Calculated properties

compound & symmetry & case & method & cubic forces at classical thermal displacements percent of harmonic & four phonon percent of heat carrying phonons scattering & tunnelling percent of conductivity \\
\hline
ordered MnSe$_{1.5}$S$_{0.5}$ & Pm & at 600 kelvin & r²SCAN+rVV10 & 26 & 9 & 1 \\